First-principles data

Q: What does HSE06 give for ZrTe (P63mc) (remark: doubtful: the gap is so narrow that the bands may be crossed or inverted)?
A: The theoretical Eg is 0.14 eV.